Ca$_2$NiIrN$_2$ [#136]
functional: DFT (r2SCAN)
calculated band gap with spin-orbit coupling: 0.00 eV

Hf3Zr3MnSb2 [P-62m]
functional: DFT (r2SCAN)
largest spin moment within a sphere: 2.77 μB

Ca3CdBr8 [R-3m]
functional: hybrid DFT (HSE06)
calculated least direct gap: 4.28 eV
calculated band gap with spin-orbit coupling: 4.20 eV

Ca2CrF6 [P21/c]
functional: r²SCAN+U
mean spins with what they induce (Cr): 4 μB